First-principles data

Ba₂Sr₂Ag₄SbAs₃ in Cm, no. 8 by HSE06 → formation energy referenced to the P3̄m1 phases of BaSrAg₂Sb₂ and BaSrAg₂As₂ 8.775 meV atom⁻¹